Simulation summary

orthorhombic La4CuCoO8 (Cmmm) | r²SCAN | magnetic moment 0.23 μB/atom
hexagonal FeCo2Ni (P-6m2) | PBE | magnetic moment 1.53 μB/atom
MgMnZnN3 (Cc), +1.2% biaxial strain in the (100) plane | PBE | magnetic moment 0.33 μB/atom
trigonal Mo3Ru6Co (P3m1) | r²SCAN | magnetic moment 0.18 μB/atom
trigonal Ba2GeVS6 (P-3m1) | PBE | magnetic moment 0.10 μB/atom
PbO-type iron telluride | LDA | magnetic moment 0.69 μB/atom
SrFe2ZrO6 (R32) | PBE | magnetic moment 0.61 μB/atom
Na2CuF4 (P21/c), +3% uniaxial strain along [010], other dimensions held | SCAN | magnetic moment 0.14 μB/atom
orthorhombic Na2FeAlF7 (Imma) | r²SCAN | magnetic moment 0.00 μB/atom [measured: saturation moment per atom = 0.0291 μB (spontaneous moment, extrapolated to 0 K, magnetisation)]
cubic lanthanum ferrite | PBEsol+U | magnetic moment 1.00 μB/atom [measured: LaFeO3 (orthorhombic perovskite, Pnma): saturation moment per atom = 0.0088 μB (single crystal, in a saturating field, weak ferromagnetic moment of canted antiferromagnet, bulk)]
cubic FeIrMn2 (Fm-3m), uniaxial strain ∥ [001]: -1% | PBE | magnetic moment 1.76 μB/atom
monoclinic MnMoGa2 (P2_1/m) | revPBE | magnetic moment 0.62 μB/atom
cubic VPt3 (Pm-3m) | LDA | magnetic moment 0.31 μB/atom [measured: saturation moment per atom = 0.0253 μB (Cu3Au type, atomically ordered)]
orthorhombic Fe4Co3Pt (Cmmm) | PBE | magnetic moment 2.15 μB/atom
C14 Laves phase TiFe2, uniaxial strain ∥ [11-20]: +3% | RPBE | magnetic moment 0.62 μB/atom
monoclinic Hf3Nb2Cr3N8 (Pm), (100) in-plane biaxial strain of +1.5% | PBEsol | magnetic moment 0.42 μB/atom
tetragonal Sr2Cu3O4Cl2 (I4/mmm), constrained to the Sr2Cu3O4Br2 lattice | r²SCAN (remark: doubtful) | magnetic moment 0.10 μB/atom
hexagonal CsVBr3 (P6_3/mmc) | RPBE (remark: not the ground state) | magnetic moment 0.60 μB/atom
orthorhombic CuSn3O4 (Fmm2) | r2SCAN+rVV10 | magnetic moment 0.00 μB/atom
orthorhombic BaMnPbBi (Imm2) | vdW-DF-cx | magnetic moment 0.01 μB/atom
hexagonal Y2Co3Ni9P7 (P-6) | PBE | magnetic moment 0.03 μB/atom
tetragonal CsRb2NiF5 (P4/mbm) | PBE+U | magnetic moment 0.22 μB/atom
Zr2CrB2 (P4/mbm), spins ferromagnetic | PBEsol | magnetic moment 0.00 μB/atom
tetragonal dicobalt silicide (I4/mmm) | r²SCAN | magnetic moment 0.65 μB/atom
monoclinic Ta3VC4 (C2/m), constrained to the Ta3NbC4 lattice | PBE | magnetic moment 0.03 μB/atom
tetragonal Ti2CoCu (P4/mmm) | vdW-DF-C09 | magnetic moment 0.00 μB/atom
LiFe6Ge4 (R-3m) | PBE | magnetic moment 0.00 μB/atom
monoclinic LuV3O9 (P2_1/m) | PBE+U | magnetic moment 0.00 μB/atom
Ni2BiVO6 (Cmcm) | PBE+U | magnetic moment 0.00 μB/atom
orthorhombic La2FeNiGa4 (Amm2), +3.6% biaxial (001) strain at constant perpendicular cell length | PBE | magnetic moment 0.28 μB/atom
orthorhombic samarium(III) sulfide (Pnma) | r²SCAN | magnetic moment 2.00 μB/atom
B2 CoFe (Pm-3m) | revPBE | magnetic moment 2.29 μB/atom [measured: saturation moment per atom = 2.5 μB (ordered CsCl type, 298 K, atomically ordered, approximate value)]